First-principles data

* CeIrPN [P4/nmm]: phonons alone in r2SCAN, at 300 K mean free path of conduction electrons at 300 K with the r2SCAN meta-GGA 5.2 nm